DFT results

Within DFT (r2SCAN), Pt2Cu2Zn7 [Imm2] is found to have a ρλ along the worst axis of 16.2 ×10⁻¹⁶ Ω m². Within DFT (r2SCAN), Ni2Pd2Pt [Immm] is found to have a Pd NQCC (absolute value) of 13.8 MHz and a highest-frequency Pd NQR line of 3.99 MHz. La5PtTe4 [I4/mmm] was studied in r²SCAN+rVV10, where its B_0 equals 60 GPa. Mn4Pd7Au [P-1] was studied in DFT (r2SCAN), where its average Bader charge of Mn equals 0.83 e, its average Bader charge of Pd equals -0.42 e and its average Bader charge of Au equals -0.36 e. Within r²SCAN+rVV10, Y2MgSb4 [P-4m2] is found to have an interband contribution to ε_2 at 3 eV of 13 and an interband contribution to ε_2 at 5 eV of 9.4. BaCu2F7 [C2/c] was studied in DFT (r2SCAN), where its Ba 5p orbital occupancy per atom equals 6.0, its barium 5p band centre (filled states only, Fermi level at zero) equals -10.51 eV, its Cu 3d orbital occupancy per atom equals 8.9, its copper 3d band centre (filled states only, Fermi level at zero) equals -3.53 eV, its F 2p orbital occupancy per atom equals 5.7 and its fluorine 2p band centre (filled states only, Fermi level at zero) equals -3.87 eV. Within DFT (r2SCAN), Sc2AgSn [P4/mmm] is found to have an average Bader charge of Sc of 1.38 e, an average Bader charge of Ag of -1.26 e and an average Bader charge of Sn of -1.50 e. Within DFT (r2SCAN), Hf4GeP [P4/mcc] is found to have a DOS(E_F) (with SOC) of 0.32 per eV per atom. Sc2ZrGa9 [P4/mmm] was studied in DFT (r2SCAN), where its Sc 3d orbital occupancy per atom equals 2.1, its scandium 3d band centre (filled states only, Fermi level at zero) equals -2.37 eV, its Zr 4d orbital occupancy per atom equals 3.3, its zirconium 4d band centre (filled states only, Fermi level at zero) equals -2.80 eV, its Ga 4s orbital occupancy per atom equals 1.1 and its gallium 4s band centre (filled states only, Fermi level at zero) equals -6.56 eV. Within DFT (r2SCAN), La4CO3 [Cmmm] is found to have an interband contribution to ε_2 at 3 eV of 1.9 and an interband contribution to ε_2 at 5 eV of 2.4. CsCo2InCl8 [R-3] was studied in r²SCAN+U+rVV10, where its maximum sphere-projected spin moment equals 2.56 Bohr magnetons. V3WMn4 [Pmmm] was studied in DFT (r2SCAN), where its cell volume per atom equals 13.5 Å³/atom. Within r²SCAN+U, Ba3Fe2TiO8 [Ama2] is found to have an energy offset ΔE to the next same-spin valence band of 0.00 eV. Ag2FeSnSe4 [Pmn21] was studied in hybrid DFT (HSE06), where its theoretical minimum vertical gap between the valence and conduction bands equals 0.95 eV. Within r²SCAN+U, ZnFeNpO6 [P-31c] is found to have a maximum sphere-projected spin moment of 4.02 Bohr magnetons and an energy of the most stable non-altermagnetic spin configuration with respect to the most stable altermagnetic one of -8.4 meV per magnetic atom. Within DFT (r2SCAN), SrRuZnP [P4/nmm] is found to have a Ru–P nearest-neighbor distance of 2.32 Å, a d_NN(Zn–Zn) of 2.81 Å and a Sr–P nearest-neighbor distance of 3.21 Å. Y4GeAs2Se [P2/m] was studied in DFT (r2SCAN), where its mean atoms-in-molecules (AIM) basin volume for Y equals 15.9 Å3, its mean atoms-in-molecules (AIM) basin volume for Ge equals 34.8 Å3, its mean atoms-in-molecules (AIM) basin volume for As equals 33.8 Å3 and its mean atoms-in-molecules (AIM) basin volume for Se equals 32.5 Å3. C4H14Br4N2Sn [P21/c] was studied in r²SCAN+rVV10, where its energy offset between the first and second valence bands equals 0.00 eV. Within DFT (r2SCAN), RaCrS3 [P63/mmc] is found to have an abs(m_spin) on Cr (SOC) of 2.24 Bohr magnetons. Within r²SCAN+rVV10, Li6I5Br [C2/m] is found to have an energy offset between the first and second valence bands of 0.00 eV. Within r²SCAN+rVV10, La6PtTe5 [C2/m] is found to have a La 5d orbital occupancy per atom of 2.2, a lanthanum 5d band centre (filled states only, Fermi level at zero) of -2.68 eV, a La 4f orbital occupancy per atom of 0.2, a lanthanum 4f band centre (filled states only, Fermi level at zero) of -2.42 eV, a Pt 5d orbital occupancy per atom of 8.8 and a platinum 5d band centre (filled states only, Fermi level at zero) of -3.53 eV. Within r²SCAN+U shifted to the HSE06 gap, FeTi3V2(PO4)6 [R3] is found to have a static refractive index n(0) of 2.00, an ε_inf of 4.00, a refractive index at 589 nm of 1.72, a long-wavelength Δn of 0.294, a Δn(589 nm) of 0.352 and a threshold energy for direct absorption of 1 per micrometer of 1.10 eV. CaNi2Cu4 [I4/mmm] was studied in DFT (r2SCAN), where its bare plasma frequency ω_pl equals 4.19 eV, its square root of the mean-square Fermi velocity equals 4.22 ×10⁵ m/s, its ρ·λ equals 12.4 ×10⁻¹⁶ Ω m², its min. plasma freq. equals 3.57 eV, its maximum plasma frequency equals 4.47 eV and its ρλ along the most favorable axis equals 10.8 ×10⁻¹⁶ Ω m². Within r²SCAN+rVV10, C12H12AgN3O5 [P-1] is found to have a C–H nearest-neighbor distance of 1.08 Å, an O–N nearest-neighbor distance of 1.24 Å, a C–N nearest-neighbor distance of 1.28 Å, a C–O nearest-neighbor distance of 1.35 Å, a d_NN(C–C) of 1.38 Å and an Ag–N nearest-neighbor distance of 2.26 Å.